Calculated properties

HSE06+D3 predicts that CuIn₄SbF₂₀ [#2] has a computed energy band gap of 2.8 eV.
r²SCAN gives KBa₇Sc₄Nb₄O₂₄ [#215] an atomic volume of 14 Å³/atom.
HSE06 predicts that SrHfN2 [P4/nmm] has a valence-band Nv*K* at the HSE06 level of 1.8, a smallest eigenvalue of the HSE06 hole effective mass tensor of 0.48 mₑ, a mh* in the heaviest direction (HSE06) of 9.89 mₑ, a minimum vertical separation between the two highest valence bands near the VBM (HSE06) of 0.17 eV, an assured p-type complexity factor at the HSE06 level of 1.8 and an assured HSE06 hole DOS effective mass of 1.05 mₑ.
PBEsol gives vanadium diantimonide [#140] a shear modulus of 54 GPa and a Young's modulus of elasticity of 139 GPa.
r²SCAN gives AcGaO₃ [#74] a magnetic moment per atom of 0.0 μ_B/atom.
r²SCAN gives Sc₃Zr₇C₉ [#1] an atomic volume of 14 Å³/atom.
the study of doping limits (r2SCAN, against HSE06's band edges) predicts that ThMgPN [#129] has a p-type pinning level E_pin − E_VBM of 0.67 eV and an n-type doping limit below the conduction band minimum of -0.12 eV.
r²SCAN predicts that Ni5Zn3Ga2 [Cmmm] has a density ρ of 8.92 g/cc, an E_hull (compound itself excluded from the hull) of 6 meV/atom, an E_coh per atom of 3.65 eV/atom and a total density of states (TDOS) at EF of 0.42 per eV per atom.